amorphous InGaZnO4 with an amorphous SiO2 overlayer, added N atom (bonded to 1 Ga at 1.87 Å, 2 In at 2.09 to 2.11 Å and 1 Zn at 2.18 Å; 1.3 Å into the amorphous InGaZnO4 from the interface) at an O vacancy with added N (charge -1; 1.3 Å into the amorphous InGaZnO4 from the interface) in a stack / HSE06 (remark: one small model of the interface) / ground-state N partial charge from intrinsic atomic orbitals: -1.08 e
HfO2/SiO2 on strained Si0.75Ge0.25(001) lattice-matched in plane to Si, added N atom (bonded to 2 H at 1.00 to 1.01 Å and 1 Si at 1.70 Å; 0.3 Å into the amorphous SiO2 from the Si0.75Ge0.25/SiO2 interface at the channel's upper face) at a Si dangling bond (backed by one Ge, one O and one Si) with added NH2 (charge 0; 0.3 Å into the amorphous SiO2 from the Si0.75Ge0.25/SiO2 interface at the channel's upper face) in a stack / HSE06 (remark: one small model of the interface; the alloy is an ordered stand-in) / ground-state N partial charge from intrinsic atomic orbitals: -0.91 e
SiO2 on Si3N4, N atom (bonded to 1 P at 1.66 Å and 2 Si at 1.78 to 1.82 Å; bonded to the added P; 1.9 Å into the amorphous Si3N4 from the interface) at a Si dangling bond (backed by three N) with P in place of the Si (charge +1; spin moment 1 μB; 2.0 Å into the amorphous Si3N4 from the interface) in a stack / HSE06 (remark: one small model of the interface) / ground-state N partial charge from intrinsic atomic orbitals: -1.03 e
GaN with Si3N4 films on its polar faces, N atom (bonded to 4 Ga at 1.94 to 1.99 Å; 3.1 Å from the defect's centre; 6.0 Å into the GaN from the interface at the N face (000-1) of GaN) at an N vacancy (charge 0; spin moment 1 μB; 6.0 Å into the GaN from the interface at the N face (000-1) of GaN) in a stack / HSE06 (remark: one small model of the interface) / ground-state N partial charge from intrinsic atomic orbitals: -0.84 e
amorphous InGaZnO4 with an amorphous Al2O3 overlayer, added N atom (bonded to 3 Al at 1.80 to 1.82 Å; 1.8 Å into the amorphous Al2O3 from the interface) at an O vacancy with added N (charge -1; 1.8 Å into the amorphous Al2O3 from the interface) in a stack / HSE06 (remark: one small model of the interface) / ground-state N partial charge from intrinsic atomic orbitals: -1.15 e